{"compound": "Ta4SnC2P", "space_group": "P-6m2, #187", "method": "HSE06", "calculated E_gap [eV]": 0.0}
{"compound": "InGaTe2", "space_group": "P3m1, #156", "system": "(0001) plane strained biaxially by -1.2%", "method": "TASK", "calculated min. direct gap [eV]": 1.454}